DFT results

Calculations on CdZn4SeTe4 (R3m) with DFT-PBEsol yield a lowest optical phonon at the zone centre (negative if imaginary) of 25.49 cm⁻¹, a mean lattice thermal conductivity at 300 K of 4.485 W/(m K), a lattice thermal conductivity across the c axis at 300 K of 5.039 W/(m K) and a mean lattice thermal conductivity at 300 K with a single isotope of each element of 4.585 W/(m K).
Calculations on AgCuZnSiSe4 (I-4, tetragonal) with PET-OMAD-S (machine-learned potential) yield a lowest optical phonon at the zone centre (negative if imaginary) of 48.97 cm⁻¹.